Computed values

compound & case & functional & remark & quadrupole coupling C_Q of ¹⁷O [MHz] \\
\hline
amorphous InGaZnO4 of low density (5.24 g/cm³) & O atom (bonded to 2 In and 2 Zn at 2.03 to 2.16 Å), defect-free, quenched sample 2 & r2SCAN with semicore states & such values missed their lab check; a learned potential made the glass; the sign means little, as η is near 1 & 2.22 \\